Calculated properties

Calculations on BaScCuSe3 in P2_1/m with r²SCAN yield a directionally averaged hole effective mass (harmonic mean) of 0.732 m₀.

With HSE, we obtain for LaMnSbO6 in P312 (remark: doubtful) a directionally averaged hole effective mass (harmonic mean) of 3.017 m₀.

Calculations on La2Zr2O5Te2 in I4/mmm with N12 yield a directionally averaged hole effective mass (harmonic mean) of 0.523 m₀.

Calculations on Cd2SnSe3S in P1 with GGA-PBEsol yield a directionally averaged hole effective mass (harmonic mean) of 0.234 m₀ and a formation energy referenced to the I-4 phases of Cd2SnSe4 and Cd2SnS4 of 1.677 meV/atom.